First-principles data

- Ba2BeN2 (I4/mmm), -1.5% uniaxial deformation along [100]: PBEsol+D3(BJ) calculated energy gap 0.53 eV
- TiZr2MoN4 (P3m1), on the lattice of TiNb2MoN4: HSEsol magnetization M 0.20 μB/atom
- ordered MgSi0.5Ge0.5O3 (C2/m): DFT (LDA) (remark: doubtful) direction-averaged hole mass m_h (harmonic mean) 2.752 mₑ
- HgSbP (Cm), +1.6% uniaxial deformation along [010]: r2SCAN+D3(BJ) (remark: without LO-TO splitting) ω_max(Γ) 348 cm-1